Computed values

* Bi$_{2}$S$_{3}$ (bismuth sulfide), isolated sheet: HSE electron affinity (EA) 5.11 eV
* AlInN$_{2}$ (aluminum indium nitride) (P$\bar{4}$m2): GGA-PBE (remark: without LO-TO splitting) highest optical phonon frequency at Γ 613 cm-1
* Nb4Te3SSe4, sheet, +3.2% uniaxial strain along a shortest lattice vector, other dimensions held: GGA-PBEsol calculated band gap 0.00 eV
* ZrVPt$_{2}$Si$_{2}$ (zirconium vanadium platinum silicide) (Pmn2$_{1}$), AFM, alternating (001) planes: LAK DOS within ~0.4 eV of E$_{F}$ 0.370 states/eV per atom, maximum spin magnetic moment on a single atom 1.772 μB
* HfW$_{4}$NbC$_{6}$ (hafnium tungsten niobium carbide) (P3m1): PET-MAD-S 1.6 (machine-learned potential) V/N 10.8 Å³/atom
* Sb2OTe2 (P4/nmm), on the lattice of Sb2OSe2: PBE+D3(BJ) calculated band gap 0.00 eV
* Cd$_{5}$ZnS$_{5}$Se (P31m): r²SCAN hole effective mass m$_{h}$* harmonically averaged over directions 0.413 m0, isotropic shear modulus μ (Hill approximation) 18.63 GPa, E$_{VRH}$ 50.73 GPa, elastic constant C$_{11}$ 86.13 GPa, elastic constant C$_{12}$ 50.45 GPa
* VHfTaC3 (P3m1): GGA-PBEsol (remark: doubtful: it includes the strain energy of another functional's geometry) total energy with respect to the P$\bar{3}$m1 configuration with 33% unlike-atom pairs -1.433 meV per atom